| crystal | case | theory | remark | highest occupied state relative to that of the polar Pca2_1 film (anion alignment) [eV] | CBM relative to the polar Pca21 film's CBM, anion-aligned [eV] |
|---|---|---|---|---|---|
| Ca-doped antipolar orthorhombic Pbca ZrO2 with 3.12% Ca on the cation sites and 1.56% charge-compensating O vacancies on the O sites | εxx = εyy = +3% referred to the polar phase's (001) plane, this phase's own lowest-energy orientation, one SQS realization, Zr31CaO63 | HSE06 on r2SCAN+rVV10 geometries | not checked against measurements | -0.07 | 0.20 |
| tetragonal (P42/nmc) ZrO2:Ba with Ba at a cation-site fraction of 3.12% and compensating V_O at an O-site fraction of 1.56% | εxx = εyy = +2% referred to the polar phase's (111) plane, this phase's own lowest-energy orientation, one SQS realization, Zr31BaO63 | HSE06 on r2SCAN+rVV10 geometries | not checked against measurements; the tetragonal cell is distorted, and is tetragonal only on average | 0.18 | 0.04 |
| tetragonal (P42/nmc) ZrO2 with Si on 6.25% of the cation sites | clamped to the polar phase's (111) plane at -1% biaxial strain, in its own lowest orientation, one quasi-random Zr30Si2O64 cell | HSE06 on r2SCAN+rVV10 geometries | not checked against measurements | -0.15 | 0.13 |
| P21/c monoclinic phase of ZrO2 with Ge dopants occupying 6.25% of cation sites | εxx = εyy = -2% referred to the polar phase's (111) plane, this phase's own lowest-energy orientation, one SQS realization, Zr30Ge2O64 | HSE06 on r2SCAN+rVV10 geometries | not checked against measurements; the monoclinic phase is strongly distorted | -0.14 | 0.03 |
| P21/c Hf0.5Zr0.5O2 with 6.25% of the cations replaced by La, charge-balanced by O vacancies at 1.56% site concentration | εxx = εyy = +1% referred to the polar phase's (001) plane, this phase's own lowest-energy orientation, one SQS realization, Hf15Zr15La2O63 | HSE06 on r2SCAN+rVV10 geometries | not checked against measurements | -0.04 | 0.05 |
| monoclinic (P21/c) Hf0.5Zr0.5O2 with Ce on 6.25% of the cation sites | clamped to the polar phase's (001) plane at +1% biaxial strain, in its own lowest orientation, one quasi-random Hf15Zr15Ce2O64 cell | HSE06 on r2SCAN+rVV10 geometries | not checked against measurements | -0.06 | 0.12 |
| HfO2 in the antipolar orthorhombic phase, space group Pbca (No. 61) | film constrained in plane to the (111) net of the polar phase, biaxially strained by +1%, in its own energetically favored orientation | HSE06 on r2SCAN+rVV10 geometries | not checked against measurements | -0.10 | -0.23 |
| P21/c monoclinic phase of ZrO2 with Ce dopants occupying 6.25% of cation sites | εxx = εyy = -3% referred to the polar phase's (001) plane, this phase's own lowest-energy orientation, one SQS realization, Zr30Ce2O64 | HSE06 on r2SCAN+rVV10 geometries | not checked against measurements; the monoclinic phase is strongly distorted | -0.24 | 0.04 |